formula & space group & case & theory & remark & Φ [eV] \\
\hline
Co & Fm$\bar{3}$m, cubic & free-standing 0.61 nm diameter [110] nanowire, 7 atoms per repeat & RPBE on rescaled PBEsol geometries & this method missed its lab check on elements' work functions & 4.20 \\